DFT results

Formula, Theory, avg. Fermi velocity v_F [10⁵ m/s], Direction-averaged ω_p [eV], (ρλ)_avg over directions [10⁻¹⁶ Ω m²], expt.
fcc silver, r2SCAN, 14.68, 9.334, 8.509, plasma energy = 9.12 eV (Drude model)